Calculated properties

compound  space group  experiment  theory  remark  result
Hf2GeO6  P-1, no. 2  -  DFT-PBE  -  E_form -2.81 eV atom⁻¹
NaBa2Fe3O9  P63/mmc  -  r2SCAN+U  -  density 5.53 g/cm^3
Li2CO3  C2/m  Li2CO3 (C2/c): formation enthalpy = -1215.9 kJ/mol (298 K)  r2SCAN+rVV10  -  E_form -2.00 eV atom⁻¹
Mn3Sb2As  Cmcm, no. 63  -  DFT-r2SCAN  -  volume per atom 20.1 A^3/atom
Ho2Hg  Pnma, no. 62  -  DFT-r2SCAN  4f moments left out  net magnetization 0.00 μB per atom
AgNiCrF6  F-43m, no. 216  -  r2SCAN+U  -  highest magnetic moment on any atom 2.44 Bohr magnetons; spontaneous magnetization 0.49 T; lowest energy among non-FM spin configurations, referenced to FM 13 meV per magnetic atom
demicheleite-(I) (BiSI)  Pnma  -  a fit to the RPA's screening (on r2SCAN's bands)  -  range-separation parameter μ 1.19 Å⁻¹
Li2CdSnS4  Pmn2_1, no. 31  -  HSEsol  -  E_form -0.97 eV atom⁻¹